Relaxed structures from a DFT study of the In vacancy at the In core of the perfect 60° dislocation in InP (F-43m)

They can include metastable forms and reference structures, such as a clean host or a free molecule. Learned potentials proposed many of the starting structures, and made any amorphous part.

The defect in the dipole's cell (In287P288, charge -2), relaxed in r2SCAN:
575
Lattice="19.6787 -20.5315 -0.9592 23.5939 20.5315 0.4259 0 0 16.707" pbc="T T T"
P 25.854 -0.42 -0.281
P 23.942 -3.825 -0.061
In 19.055 -2.967 -0.066
In 28.24 0.481 -0.148
P 16.712 -3.875 0.039
In 26.355 -2.949 -0.039
P 21.714 -7.244 0.123
P 29.078 -7.182 0.139
In 24.122 -6.385 0.092
P 31.529 -3.569 0.123
P 21.499 -17.53 0.21
In 23.96 -16.653 0.202
P 24.128 -14.086 0.222
In 26.577 -13.25 0.228
P 26.635 -10.664 0.191
In 21.775 -9.804 0.198
In 29.071 -9.791 0.218
In 16.905 -6.413 0.206
In 31.497 -6.205 0.202
P 11.418 -0.627 0.237
In 16.785 -16.674 0.27
P 16.939 -14.119 0.334
In 19.336 -13.234 0.26
P 19.375 -10.677 0.259
In 14.61 -9.847 0.394
P 14.548 -7.316 0.406
In 34.114 -2.923 0.415
P 12.233 -10.717 0.529
In 12.06 -3.08 0.453
In 9.821 -6.612 0.64
P 42.112 -0.459 0.586
P 34.917 -0.415 0.646
In 37.432 0.452 0.604
P 7.406 -7.328 0.765
P 9.8 -4.124 0.8
P 37.973 2.971 0.767
In 33.288 4.042 0.829
In 5.349 -2.929 0.929
In 35.826 7.293 0.875
P 31.131 2.807 0.953
P 33.417 6.554 0.983
P 6.028 -0.442 1.14
In 1.295 0.47 1.106
In 31.009 10.686 1.105
In 8.562 0.39 1.162
P 9.206 2.903 1.193
In 28.669 7.342 1.192
P 28.615 9.872 1.213
In 11.793 3.612 1.28
P 11.77 6.259 1.257
P 26.312 6.422 1.304
In 14.186 7.215 1.323
P 14.203 9.83 1.26
P 21.483 9.816 1.342
In 16.638 10.68 1.326
In 23.882 10.693 1.307
P 16.716 13.266 1.327
P 23.946 13.252 1.343
In 26.341 14.152 1.295
P 16.861 2.959 1.449
In 26.477 3.867 1.356
P 19.115 6.393 1.386
In 21.521 7.252 1.372
In 19.162 14.099 1.366
P 19.388 16.664 1.435
P 26.538 16.703 1.391
In 21.845 17.549 1.436
P 14.925 -0.551 1.473
P 24.121 2.963 1.482
In 19.271 3.826 1.481
In 17.269 0.408 1.637
P 22.181 -0.451 1.738
In 24.558 0.427 1.745
P 29.819 -0.149 1.824
P 20.284 -3.841 2.042
In 22.67 -2.978 2.003
P 27.693 -3.763 2.068
In 15.5 -3.001 2.109
In 30.088 -2.678 2.116
P 25.378 -7.227 2.19
In 20.488 -6.391 2.204
In 27.801 -6.335 2.207
P 17.913 -17.568 2.347
In 20.336 -16.656 2.302
P 20.513 -14.097 2.343
In 22.932 -13.224 2.311
P 22.987 -10.658 2.288
P 30.271 -10.717 2.318
In 25.41 -9.8 2.272
P 18.108 -7.27 2.293
P 32.718 -7.156 2.309
In 15.789 -13.23 2.43
In 18.182 -9.817 2.35
P 15.799 -10.691 2.47
In 13.354 -6.48 2.507
In 35.187 -6.377 2.452
P 13.219 -3.958 2.518
P 35.364 -3.794 2.502
In 11.033 -9.918 2.633
In 37.879 -2.991 2.564
P 11.008 -7.407 2.708
P 38.51 -0.473 2.697
In 40.975 0.435 2.677
In 34.303 0.816 2.736
In 6.28 -6.438 2.871
In 8.771 -3.17 2.917
In 36.899 3.938 2.857
P 6.369 -3.902 2.998
P 34.453 3.28 2.966
In 30.002 3.848 2.983
P 36.991 6.461 2.956
In 32.219 7.347 3.084
P 2.431 -0.424 3.188
In 4.903 0.468 3.223
P 5.466 2.998 3.248
P 29.879 6.412 3.209
P 32.207 9.867 3.171
P 9.521 -0.728 3.282
In 7.982 3.801 3.277
P 8.098 6.386 3.281
In 10.565 7.195 3.332
In 27.443 10.726 3.308
In 12.999 10.756 3.333
In 13.559 0.263 3.437
P 13.139 2.845 3.392
P 27.671 2.979 3.435
P 15.45 6.372 3.429
In 25.118 7.275 3.392
P 17.857 9.816 3.42
P 25.065 9.83 3.388
In 20.278 10.669 3.431
P 27.477 13.265 3.372
In 22.774 14.115 3.44
In 15.557 3.784 3.505
P 22.735 6.398 3.464
In 17.873 7.238 3.465
P 20.358 13.236 3.45
P 23.001 16.674 3.515
In 25.422 17.591 3.491
P 20.524 2.972 3.588
In 22.909 3.841 3.55
In 28.207 0.449 3.66
P 18.55 -0.45 3.769
P 25.832 -0.445 3.848
In 20.929 0.429 3.788
P 23.935 -3.836 4.117
In 19.054 -2.968 4.11
In 26.349 -2.969 4.113
P 16.711 -3.875 4.215
P 21.71 -7.249 4.299
P 29.082 -7.179 4.311
In 24.118 -6.393 4.265
P 31.543 -3.56 4.256
P 21.499 -17.53 4.383
In 16.773 -16.676 4.437
In 23.96 -16.653 4.377
P 24.129 -14.085 4.398
In 19.331 -13.237 4.435
In 26.577 -13.249 4.404
P 19.372 -10.68 4.435
P 26.636 -10.664 4.366
In 21.772 -9.808 4.374
In 29.072 -9.788 4.392
In 16.905 -6.412 4.381
In 31.504 -6.198 4.369
P 11.418 -0.629 4.414
P 16.933 -14.121 4.509
In 14.614 -9.843 4.571
P 14.548 -7.313 4.583
In 12.058 -3.082 4.628
In 34.126 -2.898 4.571
P 12.235 -10.706 4.708
In 9.819 -6.617 4.814
P 42.115 -0.461 4.751
In 37.41 0.449 4.798
P 7.405 -7.336 4.938
P 34.877 -0.382 4.852
P 37.956 2.969 4.93
P 9.799 -4.128 4.975
In 5.35 -2.928 5.105
In 35.837 7.309 5.065
P 31.054 3.179 5.227
In 33.389 4.078 5.159
P 33.423 6.585 5.169
P 6.03 -0.443 5.316
In 8.566 0.39 5.339
In 1.297 0.469 5.277
In 28.683 7.295 5.291
In 31.007 10.677 5.271
P 9.208 2.903 5.37
P 11.77 6.259 5.434
P 14.203 9.83 5.436
P 28.622 9.835 5.363
In 11.794 3.612 5.457
In 26.481 3.859 5.502
P 26.318 6.41 5.471
In 14.186 7.215 5.5
In 21.521 7.251 5.549
P 21.482 9.816 5.519
In 16.638 10.68 5.503
In 23.881 10.692 5.481
P 16.716 13.266 5.502
P 23.946 13.251 5.52
In 19.162 14.098 5.54
In 26.34 14.153 5.472
P 14.926 -0.549 5.65
P 16.862 2.959 5.626
P 24.125 2.964 5.648
P 19.115 6.393 5.563
P 19.388 16.663 5.603
P 26.538 16.703 5.569
In 21.846 17.548 5.61
In 19.272 3.826 5.657
In 17.27 0.409 5.815
P 22.187 -0.45 5.906
P 29.304 -0.428 5.928
In 24.566 0.431 5.886
P 20.283 -3.84 6.218
P 27.678 -3.795 6.244
In 22.668 -2.979 6.178
In 31.37 0.887 6.242
In 15.501 -2.999 6.286
In 30.128 -2.879 6.308
In 25.408 -9.809 6.448
P 25.37 -7.238 6.367
In 20.488 -6.391 6.38
In 27.794 -6.365 6.384
P 17.909 -17.564 6.514
In 20.334 -16.657 6.474
P 20.511 -14.098 6.517
In 22.931 -13.227 6.486
P 22.984 -10.662 6.464
P 30.272 -10.716 6.494
In 18.184 -9.815 6.527
P 18.108 -7.268 6.47
P 32.72 -7.152 6.481
In 15.794 -13.227 6.61
P 15.801 -10.689 6.648
In 35.188 -6.37 6.624
In 13.358 -6.474 6.685
P 13.22 -3.954 6.695
P 35.368 -3.786 6.663
In 37.885 -2.995 6.736
In 11.041 -9.904 6.814
In 40.988 0.437 6.842
P 11.011 -7.396 6.886
P 38.53 -0.481 6.858
In 6.28 -6.441 7.044
In 33.986 0.707 7.042
In 36.932 3.934 7.048
In 8.772 -3.17 7.093
P 37.001 6.459 7.136
P 6.369 -3.905 7.173
P 34.545 3.178 7.193
In 29.898 4.053 7.33
In 32.245 7.381 7.279
P 2.43 -0.423 7.362
In 4.902 0.468 7.398
P 5.467 2.998 7.423
P 29.857 6.561 7.412
P 32.211 9.895 7.35
P 9.522 -0.728 7.46
In 7.982 3.801 7.452
P 8.098 6.387 7.457
In 10.566 7.196 7.508
In 27.451 10.707 7.463
In 13 10.757 7.509
P 27.48 13.252 7.539
In 13.562 0.264 7.615
P 13.14 2.846 7.569
P 27.635 3.007 7.633
P 15.451 6.373 7.606
P 22.74 6.396 7.638
In 17.874 7.238 7.642
In 25.124 7.272 7.562
P 17.857 9.816 7.596
P 25.068 9.826 7.559
In 20.278 10.67 7.608
P 20.356 13.238 7.626
In 22.773 14.115 7.615
In 15.559 3.785 7.683
In 22.913 3.839 7.724
P 23 16.674 7.69
In 25.421 17.593 7.667
P 20.527 2.972 7.763
P 18.556 -0.449 7.945
P 25.757 -0.467 8.035
In 20.936 0.429 7.961
In 28.078 0.496 7.975
P 23.931 -3.84 8.293
In 19.055 -2.967 8.287
In 26.348 -2.984 8.297
In 24.116 -6.399 8.443
P 16.712 -3.873 8.392
P 26.637 -10.665 8.544
P 21.709 -7.25 8.476
P 29.085 -7.182 8.492
P 31.57 -3.564 8.461
P 21.5 -17.529 8.556
In 16.794 -16.674 8.619
In 23.961 -16.653 8.552
P 24.129 -14.086 8.574
In 26.578 -13.251 8.581
In 19.337 -13.235 8.613
P 19.373 -10.679 8.611
In 21.774 -9.809 8.551
In 29.074 -9.793 8.57
In 16.906 -6.411 8.558
In 31.513 -6.214 8.551
P 11.419 -0.627 8.592
P 16.941 -14.12 8.686
In 14.617 -9.84 8.749
P 14.549 -7.311 8.76
In 12.06 -3.079 8.806
In 34.187 -2.89 8.762
P 12.239 -10.704 8.886
P 42.117 -0.458 8.925
In 9.821 -6.61 8.993
P 35.003 -0.414 9.04
In 37.457 0.444 8.967
P 7.406 -7.325 9.117
P 37.991 2.965 9.117
P 9.8 -4.122 9.153
In 35.845 7.311 9.242
In 5.348 -2.929 9.28
In 33.424 4.078 9.3
P 31.067 3.204 9.422
P 33.429 6.585 9.353
P 6.026 -0.442 9.492
In 8.561 0.391 9.515
In 1.298 0.47 9.452
P 9.206 2.903 9.546
In 28.654 7.355 9.517
In 31.009 10.69 9.456
In 11.794 3.613 9.634
P 11.77 6.26 9.61
P 14.203 9.832 9.613
P 28.613 9.881 9.554
In 26.342 14.148 9.64
In 26.454 3.874 9.722
P 19.118 6.393 9.739
P 26.308 6.422 9.657
In 14.186 7.216 9.677
In 21.525 7.25 9.725
P 21.485 9.815 9.694
In 16.638 10.682 9.677
In 23.885 10.69 9.656
P 16.716 13.268 9.675
P 23.947 13.25 9.695
In 19.163 14.1 9.717
P 26.537 16.7 9.742
P 14.931 -0.546 9.827
P 16.867 2.96 9.803
P 24.11 2.961 9.835
In 19.278 3.826 9.836
P 19.389 16.665 9.78
In 21.846 17.551 9.785
In 17.277 0.41 9.993
P 22.172 -0.455 10.093
P 29.309 -0.404 10.123
In 24.542 0.43 10.098
P 20.283 -3.842 10.395
P 27.675 -3.792 10.427
In 22.668 -2.982 10.358
In 31.413 0.878 10.368
P 25.371 -7.236 10.545
In 15.502 -2.997 10.463
In 30.118 -2.877 10.488
P 22.986 -10.66 10.641
In 25.41 -9.808 10.625
P 18.108 -7.268 10.647
In 20.488 -6.391 10.558
In 27.796 -6.366 10.563
P 17.929 -17.565 10.695
In 20.346 -16.655 10.653
P 20.516 -14.096 10.695
In 22.935 -13.225 10.664
P 30.272 -10.717 10.673
In 18.186 -9.815 10.704
P 32.723 -7.156 10.665
In 15.797 -13.228 10.786
P 15.804 -10.689 10.824
In 35.194 -6.381 10.806
In 13.36 -6.472 10.862
P 13.222 -3.952 10.873
P 35.385 -3.804 10.857
In 37.895 -2.991 10.918
In 11.042 -9.901 10.991
P 38.558 -0.482 11.043
In 41.003 0.436 11.027
P 11.013 -7.393 11.063
In 6.28 -6.433 11.223
In 34.033 0.686 11.163
In 36.934 3.928 11.219
In 8.771 -3.166 11.27
P 37.006 6.456 11.313
P 6.368 -3.898 11.35
P 34.547 3.171 11.353
P 2.426 -0.423 11.54
In 29.907 4.055 11.546
In 32.246 7.383 11.462
P 32.213 9.897 11.529
P 9.521 -0.725 11.635
In 4.9 0.468 11.576
P 5.464 2.998 11.6
In 7.98 3.8 11.63
P 8.098 6.387 11.634
P 29.857 6.568 11.594
P 13.14 2.847 11.745
In 10.565 7.194 11.686
P 25.065 9.831 11.74
In 27.44 10.732 11.656
In 13 10.753 11.688
P 27.476 13.271 11.721
In 13.562 0.266 11.79
P 27.64 3.014 11.824
P 15.452 6.374 11.781
P 22.736 6.397 11.819
In 17.875 7.24 11.818
In 25.117 7.276 11.754
P 17.858 9.818 11.772
In 20.28 10.671 11.784
P 20.357 13.239 11.803
In 22.775 14.118 11.791
In 25.421 17.59 11.843
P 20.529 2.972 11.946
In 15.56 3.786 11.859
In 22.915 3.84 11.921
P 22.998 16.677 11.868
P 18.559 -0.447 12.127
P 25.778 -0.456 12.224
In 20.94 0.43 12.155
In 28.106 0.512 12.208
P 23.934 -3.835 12.472
In 19.056 -2.965 12.465
In 26.351 -2.976 12.488
In 24.118 -6.394 12.622
P 16.713 -3.872 12.569
P 31.567 -3.558 12.634
P 21.5 -17.529 12.74
In 23.961 -16.653 12.732
P 26.637 -10.664 12.722
In 21.775 -9.806 12.728
In 29.073 -9.791 12.749
P 21.711 -7.247 12.653
P 29.084 -7.18 12.671
In 16.908 -6.41 12.736
In 31.511 -6.209 12.731
In 16.801 -16.674 12.791
P 24.129 -14.085 12.753
In 19.339 -13.233 12.789
In 26.578 -13.25 12.759
P 19.375 -10.677 12.789
P 11.419 -0.625 12.766
P 16.945 -14.119 12.863
In 14.618 -9.84 12.924
P 14.551 -7.31 12.936
In 34.182 -2.885 12.936
In 12.06 -3.077 12.983
P 12.241 -10.703 13.061
P 42.117 -0.458 13.116
In 37.452 0.442 13.132
In 9.822 -6.609 13.17
P 34.997 -0.411 13.204
P 7.406 -7.321 13.293
P 9.8 -4.121 13.33
P 38.001 2.961 13.287
In 35.842 7.311 13.414
In 5.348 -2.927 13.459
In 33.421 4.065 13.46
P 33.431 6.579 13.53
In 1.298 0.469 13.635
P 31.061 3.23 13.63
In 31.007 10.694 13.632
P 6.026 -0.441 13.67
In 8.562 0.39 13.692
P 9.206 2.903 13.723
In 28.651 7.356 13.701
P 28.612 9.884 13.731
In 11.794 3.612 13.81
P 11.77 6.259 13.787
P 26.309 6.419 13.838
P 14.203 9.83 13.791
In 23.882 10.695 13.836
In 26.341 14.153 13.826
In 26.487 3.868 13.94
P 19.116 6.394 13.916
In 14.186 7.215 13.854
In 21.522 7.253 13.905
P 21.483 9.817 13.872
In 16.639 10.68 13.857
P 16.717 13.265 13.86
P 23.946 13.254 13.873
In 19.163 14.1 13.896
P 26.536 16.704 13.922
P 14.927 -0.548 14.003
P 16.863 2.96 13.98
P 24.13 2.966 14.021
In 19.273 3.828 14.013
P 19.388 16.665 13.967
In 21.846 17.551 13.967
In 17.271 0.41 14.17
P 22.203 -0.442 14.278
In 24.587 0.438 14.306
P 29.312 -0.383 14.355
In 22.671 -2.972 14.537
P 20.287 -3.836 14.572
P 27.683 -3.781 14.609
In 15.502 -2.997 14.64
P 25.372 -7.232 14.722
In 20.491 -6.387 14.736
In 27.795 -6.354 14.741
In 30.129 -2.849 14.667
In 31.363 0.956 14.731
In 20.338 -16.656 14.834
In 22.933 -13.225 14.841
P 22.986 -10.659 14.818
In 25.41 -9.805 14.803
P 18.111 -7.265 14.824
P 32.718 -7.154 14.845
P 17.915 -17.564 14.879
P 20.514 -14.097 14.873
P 30.271 -10.717 14.85
In 18.187 -9.812 14.881
In 15.8 -13.223 14.961
P 15.805 -10.685 15.001
In 13.36 -6.472 15.039
In 35.187 -6.376 14.985
P 13.222 -3.952 15.049
P 35.367 -3.793 15.044
In 37.881 -2.995 15.1
In 11.045 -9.9 15.166
P 11.014 -7.392 15.24
P 38.53 -0.481 15.227
In 40.988 0.437 15.211
In 34.01 0.715 15.293
In 6.28 -6.436 15.402
In 8.771 -3.168 15.448
In 36.949 3.94 15.381
P 6.369 -3.901 15.528
P 34.574 3.179 15.509
P 37.011 6.463 15.484
In 32.24 7.394 15.631
P 2.429 -0.422 15.721
P 32.215 9.907 15.702
P 9.521 -0.726 15.813
In 4.901 0.468 15.754
P 5.466 2.998 15.779
In 7.981 3.801 15.807
In 29.974 4.079 15.822
P 8.098 6.387 15.812
P 29.854 6.59 15.777
In 27.445 10.721 15.841
P 13.139 2.845 15.922
In 10.566 7.195 15.863
In 25.12 7.281 15.932
P 25.064 9.834 15.917
In 13 10.756 15.864
P 27.478 13.263 15.901
In 13.56 0.264 15.967
P 27.693 2.99 16.009
In 15.557 3.785 16.036
P 15.45 6.373 15.959
P 22.737 6.398 15.995
In 17.874 7.238 15.995
P 17.858 9.816 15.951
In 20.279 10.671 15.962
P 20.357 13.239 15.982
In 22.774 14.117 15.97
P 23 16.675 16.047
In 25.421 17.593 16.023
P 20.525 2.973 16.119
In 22.912 3.839 16.092
P 18.554 -0.449 16.3
In 20.933 0.43 16.322
